Simulation summary

According to r2SCAN, Y2Mg3Ge3O12 [#142] has a formation energy per atom of -2.76 eV per atom.

According to r2SCAN+rVV10, Sc2VO5 [#36] has a shear modulus of 68 GPa and an E of 180 GPa.